* Hg3Re2O8S2 (I213): hybrid DFT (HSE06) magnetization M 0.0 μB/atom
* K2NaCrF6 (Fm-3m): DFT (PBE) calculated energy band gap 2.4 eV